Simulation summary

NaVO3 [P4mm, #99] | DFT-r2SCAN | density: 3.49 g/cm³ | energy above competing phases: 76 meV/atom | cohesive energy: 5.28 eV/atom [lab value: NaVO3 (β, metamunirite, Pnma): density = 2.92 g/cm³ (calculated from unit cell, X-ray)]
Sr2CoUO6 [P21/c] | r2SCAN+U | density: 6.82 g/cm³ | energy above competing phases: 12 meV/atom
Rb2KAu7 [R3m, #160] | DFT-r2SCAN | density: 9.84 g/cm³ | energy above competing phases: 58 meV/atom | cohesive energy: 2.89 eV/atom | states at Fermi level: 0.24 per eV per atom
Li2SnTe2 [P-3m1] | r2SCAN+rVV10 | density: 4.85 g/cm³ | energy above competing phases: 31 meV/atom | cohesive energy: 3.13 eV/atom